First-principles data

scalar-relativistic Hartree-Fock run on two-atom system of uncharged Li and Ca in free space, lowest electronic state found, head-on collision, by centre-of-mass energy (remark: not checked against measurements) finished: minimum internuclear distance at a collision energy of 1000 eV = 0.2487 Å, minimum internuclear distance at a collision energy of 3000 eV = 0.132 Å